1. CdHg2Zn2Se5 (R3m): Stillinger-Weber (force field) (remark: without LO-TO splitting) ω_max(Γ) 319 cm⁻¹
2. Rb2V2Br3Cl3 (Pm): HSE03 (remark: not the ground state) net magnetization 0.60 Bohr magnetons per atom
3. Fe3Cd (Cmmm): rev-vdW-DF2 (remark: doubtful: a reported test of magnetic order or of stability may not show what is said of it) largest atomic spin magnetic moment 2.437 Bohr magnetons
4. Pt8NiAu (P4/m): MACE-MPA-0 (machine-learned potential) bulk modulus B0 229 GPa